[the study of a defect (r²SCAN, against HSE06's band edges, with one trapped carrier's self-interaction removed)] gamma-Mg2GeO4, interstitial Na atom: defect's formation energy in mid-gap, under the growth that favours it = 3.71 eV, interstitial's formation energy in mid-gap, from its element = 2.40 eV
[the study of a defect (r²SCAN, against HSE06's band edges)] Zn2MgS3 [Cmc21], interstitial O atom: defect's formation energy in mid-gap, under the growth that favours it = 2.04 eV, interstitial's formation energy in mid-gap, from its element = -0.56 eV
[the study of a defect (r²SCAN, against HSE06's band edges)] GeSi3 [P-4m2], interstitial H atom: defect's formation energy in mid-gap, under the growth that favours it = 2.08 eV
[the study of a defect (r²SCAN+rVV10, against HSE06's band edges)] defect chalcopyrite In2ZnTe4, vacancy on the Te sublattice: defect's formation energy in mid-gap, under the growth that favours it = 1.45 eV
[the study of a defect (r²SCAN, against HSE06's band edges, with one trapped carrier's self-interaction removed)] AlGaMgO4 [P4122], vacancy on the Ga sublattice: defect's formation energy in mid-gap, under the growth that favours it = 5.36 eV
[the study of a defect (r²SCAN, against HSE06's band edges)] 4H-SiC, Fe dopant on a Si site: defect's formation energy in mid-gap, under the growth that favours it = 3.16 eV, defect's formation energy in mid-gap on its cheapest site, under the growth that favours it = 3.16 eV
[the study of a defect (r²SCAN+rVV10, against HSE06's band edges, with one trapped carrier's self-interaction removed)] Zn4MgTe5 [P3m1], P dopant on a Te site: defect's formation energy in mid-gap, under the growth that favours it = 0.25 eV
[the study of a defect (r²SCAN, against HSE06's band edges, with one trapped carrier's self-interaction removed)] geikielite (TiMgO3) [R-3], Sb dopant on a Ti site: defect's formation energy in mid-gap, under the growth that favours it = -0.58 eV